tetragonal HfO₂ in P42/nmc with La at 6.25% and Sc at 6.25% of the cation sites and O vacancies at 3.12% of the O sites for charge neutrality, stress-free, one quasi-random Hf28La2Sc2O62 cell / r2SCAN+rVV10 (remark: this method missed its lab check; the tetragonal cell is distorted, and is tetragonal only on average) / ΔE vs. Pca2_1 -10.4 meV per formula unit
antipolar orthorhombic (Pbca) ZrO2 with Ti on 3.12% of the cation sites, stress-free, one quasi-random Zr31TiO64 cell / LDA (remark: not checked against measurements) / ΔE vs. Pca2_1 -12.6 meV per formula unit
antipolar Pbca phase of HfO₂ with In substituted on 12.5% of the cation sites and 3.12% of the O sites vacant for charge compensation, stress-free, one quasi-random Hf28In4O62 cell / r2SCAN+rVV10 (remark: not checked against measurements) / ΔE vs. Pca2_1 -14.8 meV per formula unit
tin-doped tetragonal-phase HfO₂ (P42/nmc), doping level 3.12% of cation sites, stress-free, one quasi-random Hf31SnO64 cell / r2SCAN (remark: the same calculation in r2SCAN+rVV10 missed its lab check; the tetragonal cell has distorted in this method) / ΔE vs. Pca2_1 78.0 meV per formula unit
antipolar Pbca phase of HfO₂ with Be substituted on 6.25% of the cation sites and 3.12% of the O sites vacant for charge compensation, stress-free, one quasi-random Hf30Be2O62 cell / r2SCAN (remark: not checked against measurements) / ΔE vs. Pca2_1 -1.7 meV per formula unit
antipolar Pbca phase of Hf₀.₅Zr₀.₅O₂ with Er substituted on 6.25% of the cation sites and 1.56% of the O sites vacant for charge compensation, stress-free, one quasi-random Hf15Zr15Er2O63 cell / r2SCAN+rVV10 (remark: not checked against measurements) / ΔE vs. Pca2_1 -13.1 meV per formula unit
antipolar o-HfO₂ (Pbca) doped with 3.12 cat.% Sc and with F on 1.56% of the anion sites, stress-free, one quasi-random Hf31ScO63F cell / r2SCAN (remark: not checked against measurements) / ΔE vs. Pca2_1 -14.9 meV per formula unit
monoclinic P21/c phase of HfO₂ with 6.25 cat.% Si and an uncompensated O-vacancy site fraction of 3.12%, stress-free, one quasi-random Hf30Si2O62 cell / r2SCAN+rVV10 (remark: not checked against measurements) / ΔE vs. Pca2_1 -58.8 meV per formula unit
t-phase HfO₂ (P42/nmc) with 18.8% Sc (cation-site basis) and 4.69% compensating O vacancies (O-site basis), stress-free, one quasi-random Hf26Sc6O61 cell / r2SCAN+rVV10 (remark: this method missed its lab check; the polar phase is strongly distorted; a more distorted form of the stress-free polar phase is lower; the tetragonal cell is distorted, and is tetragonal only on average; nearer to cubic than to tetragonal) / ΔE vs. Pca2_1 -36.9 meV per formula unit
antipolar Pbca phase of Hf₀.₅Zr₀.₅O₂ with Be substituted on 6.25% of the cation sites and 3.12% of the O sites vacant for charge compensation, stress-free, one quasi-random Hf15Zr15Be2O62 cell / r2SCAN+rVV10 (remark: not checked against measurements) / ΔE vs. Pca2_1 2.5 meV per formula unit
antipolar Pbca phase of Hf₀.₅Zr₀.₅O₂ with Ni substituted on 6.25% of the cation sites and 3.12% of the O sites vacant for charge compensation, stress-free, one quasi-random Hf15Zr15Ni2O62 cell / PBEsol (remark: not checked against measurements) / ΔE vs. Pca2_1 -5.7 meV per formula unit
nonpolar Pbcn phase of HfO₂ with 6.25% cation-site V and 3.12% anion-site N substitution, stress-free, one quasi-random Hf30V2O62N2 cell / r2SCAN+rVV10 (remark: not checked against measurements) / ΔE vs. Pca2_1 38.8 meV per formula unit